Computed values

1. MnFeCo6Ga4 (I4/mmm): SevenNet-0 (machine-learned potential) cell volume per atom 11.8 Å³/atom
2. FeNiCu2 (I-4m2), lattice fixed to that of FePtCu2: HSEsol magnetic moment 1.02 μ_B/atom
3. CdMnS2 (Cm), under biaxial strain of +1% in the (100) plane: DFT-LDA magnetic moment 0.00 μ_B/atom
4. AuNCO (Pm): r²SCAN+rVV10 median energy of optical excitations 3.838 eV